DFT results

[DFT-r2SCAN] La5Al12 (C2/m): computed energy band gap = 0.00 eV
[r2SCAN+rVV10] ZnRh₂SnO₆ (P2/c): magnetic moment = 0.00 μ_B/atom
[r2SCAN+rVV10] CrRuTe₃ (P2/m): ρ = 7.63 g/cm3, energy relative to the most stable decomposition products = 84 meV per atom, cohesive energy of the solid = 3.93 eV atom⁻¹, electronic density of states at the Fermi level N(E_F) = 0.16 per eV per atom
[DFT-r2SCAN] Cu₃RuO₅ (P4/nmm): ρ = 6.08 g/cm3, energy relative to the most stable decomposition products = 194 meV per atom, cohesive energy of the solid = 4.29 eV atom⁻¹
[DFT-r2SCAN] ordered Cs₀.₂₅Rb₀.₇₅Au (Pmm2): magnetic moment = 0.00 μ_B/atom
[DFT-r2SCAN] GdCu₃O₃ (R3̄c): formation energy from the elements = -1.54 eV atom⁻¹
[DD-RSH-CAM with spin-orbit coupling] Tl₂HgCd₃Te₅ (Pm): computed difference between the lowest direct and fundamental band gaps (E_dir − E_g) in DD-RSH-CAM = 0.00 eV
[DFT-r2SCAN] V₂SiO₄ (Fd3̄m), (311) face (remark: may be polar): surface energy per unit area = 1.82 J m⁻²
[DFT-r2SCAN] Sc₃O₄ (Cmcm): computed energy band gap = 0.00 eV
[DFT-r2SCAN] Er₂Mn₃Al (R3̄m): V/N = 19.6 Å³ per atom
[DFT-HSE06] La₂Tc₂O₇ (Fd3̄m): computed energy band gap = 2.77 eV
[DFT-r2SCAN] Ca10Ti3O16 (R-3m), no spin: computed energy band gap = 4.13 eV